Calculated properties

Compound, Symmetry, Theory, Result
Nb2RuB6, P6/mmm, r2SCAN meta-GGA, formation energy -0.48 eV/atom
Li4MgCo3O8, No. 166, r2SCAN+U, magnetic moment 0.00 μB/atom